DFT results

| Formula | Case | Functional | Remark | E_B(F 1s) (adsorbate-free surface E_vac = 0, calibrated to one experimental line) [eV] |
|---|---|---|---|---|
| fluorinated monoclinic HfO2(-111), with 18.3 F per nm² | surface F atom (bonded to 2 Hf; 1.3 Å below the adsorbate-free surface's top heavy atom) beside intact adsorbed Si(OEt)4, coverage 0.76 per nm² | HSE06 ΔSCF on r2SCAN+rVV10 geometries | its lab check passed, but had no case like this; the surface is metastable, as it has a lower form; a bond of the surface opens | 693.13 |